First-principles data

TaWS3Se (P3m1), P-on-Se substitution (P_Se) (next to 3 W), 1/6 substitution by LDA (remark: doubtful: it includes the strain energy of another functional's geometry) -> substitution energy 1.25 eV
rock-salt ZnO (Fm-3m), N-on-O substitution (N_O), 1/16 substitution by SevenNet-0 (machine-learned potential) -> substitution energy 3.89 eV
Sn3Si5Ge8 (Pmm2), Ga-on-Si substitution (Ga_Si) (site 3 of 4), 1/10 substitution by LAK (remark: doubtful: it includes the strain energy of another functional's geometry) -> substitution energy -0.20 eV
α-Mg3Sb2, Li-on-Mg substitution (Li_Mg) (7-fold site), 1/27 substitution by r2SCAN -> substitution energy 0.19 eV
Ga5AlN6 (P3m1), Cd substituting for Ga (site 5 of 5), 1 in 20 by PBE -> substitution energy 3.75 eV
4H-SiC, P-on-Si substitution (P_Si) (site 2 of 2), 1/16 substitution by PBE+D3(BJ) (remark: doubtful: it includes the strain energy of another functional's geometry) -> substitution energy 1.95 eV
SnCdSe2 (P4/mmm), In-on-Cd substitution (In_Cd), 1/8 substitution by TPSS (remark: doubtful: it includes the strain energy of another functional's geometry) -> substitution energy 0.01 eV
Ga4PAs2Sb (P3m1), Se-on-P substitution (Se_P), 1/4 substitution by PBE+D3 (remark: doubtful: it includes the strain energy of another functional's geometry) -> substitution energy 0.06 eV
Ge2SiN4 (I-42d), O-on-N substitution (O_N), 1/16 substitution by MACE-MPA-0 (machine-learned potential) -> substitution energy -1.93 eV
CuAlCr4S8 (I-4m2), Sn-on-Cr substitution (Sn_Cr), 1/8 substitution by PBE -> substitution energy 1.36 eV
Ge3Si (P3m1), As-on-Si substitution (As_Si) (site 2 of 2), 1/8 substitution by vdW-DF-cx (remark: doubtful: it includes the strain energy of another functional's geometry) -> substitution energy 0.35 eV
KIF4 (Fmmm), S-on-I substitution (S_I), 1/4 substitution by PET-OMat-S+D3(BJ) (machine-learned potential) -> substitution energy 1.30 eV
BaAgBi (P63/mmc), Sr substituting for Ba, 1 in 8 by r²SCAN+D4 -> substitution energy 0.28 eV
CsICl2 (R-3m), Se substituting for I, 1 in 8 by MS2 (remark: doubtful: it includes the strain energy of another functional's geometry) -> substitution energy 1.46 eV
TaW3S8 (Pmm2), In-on-W substitution (In_W) (site 3 of 3), 1/6 substitution by r²SCAN+D3(BJ) -> substitution energy 4.86 eV
WMoO6 (P4mm), Nb-on-Mo substitution (Nb_Mo), 1/4 substitution by LAK (remark: doubtful: it includes the strain energy of another functional's geometry) -> substitution energy -0.17 eV
Mg2CdZnO4 (P4mm), Cl-on-O substitution (Cl_O) (next to 1 Cd, 1 Mg and 4 Zn), 1/16 substitution by RPBE (remark: doubtful: it includes the strain energy of another functional's geometry) -> substitution energy 3.09 eV
MoTe4Br (P-1), Sb-on-Te substitution (Sb_Te) (site 1 of 4), 1/16 substitution by r²SCAN+D3(BJ) -> substitution energy 0.86 eV
Ga4Al2P3As3 (P3m1), Si-on-P substitution (Si_P) (site 3 of 3), 1/9 substitution by PBEsol -> substitution energy 1.76 eV
InGaNSb (R3m), Si substituting for Ga, 1 in 7 by r2SCAN -> substitution energy 0.02 eV
1T-TiSe2 (P-3m1), Sn-on-Ti substitution (Sn_Ti), 1/9 substitution by r²SCAN+D3(BJ) -> substitution energy 3.28 eV
8H-ZnS (P63mc), Te-on-S substitution (Te_S) (site 1 of 4), 1/24 substitution by PBE -> substitution energy 1.13 eV
Pb4S3Se (Pmmm), Sb-on-Se substitution (Sb_Se), 1/4 substitution by r2SCAN (remark: doubtful) -> substitution energy 2.14 eV
cuprite (Cu2O), N-on-O substitution (N_O), 1/8 substitution by LDA -> substitution energy 2.49 eV
bcc Fe (Im-3m), Re substituting for Fe, 1 in 32 by r2SCAN (remark: doubtful: it includes the strain energy of another functional's geometry) -> substitution energy -0.05 eV
GaP (P3m1), Ru-on-Ga substitution (Ru_Ga), 1/18 substitution by PBE (remark: doubtful) -> substitution energy 1.58 eV
HgMgSe2 (P63mc), Br-on-Se substitution (Br_Se) (next to 1 Hg and 3 Mg), 1/16 substitution by PBEsol -> substitution energy 0.10 eV
NbPO5 (P4/nmm), As substituting for P, 1 in 4 by SevenNet-0 (machine-learned potential) -> substitution energy 4.11 eV
GeCr2SiTe6 (R3), Sn-on-Cr substitution (Sn_Cr) (site 1 of 2), 1/6 substitution by SCAN (remark: doubtful: it includes the strain energy of another functional's geometry) -> substitution energy 0.95 eV
Sc2InN3 (Immm), Al-on-Sc substitution (Al_Sc), 1/10 substitution by PET-OMat-S+D3(BJ) (machine-learned potential) -> substitution energy 2.21 eV
Ga3AsSb2 (Pm), Ti-on-Ga substitution (Ti_Ga) (site 3 of 6), 1/12 substitution by r2SCAN (remark: doubtful: it includes the strain energy of another functional's geometry) -> substitution energy 1.12 eV
TaWSi2C4 (P3m1), B-on-C substitution (B_C) (next to 3 Si and 1 Ta), 1/16 substitution by PBE -> substitution energy 1.15 eV